an estimate of the branch point (r2SCAN) gives C1 Hf3 K1 N4 Y1 (space group R3m) (remark: by a rule for s and p bands) a branch-point energy EBP above the valence-band edge of 0.47 eV.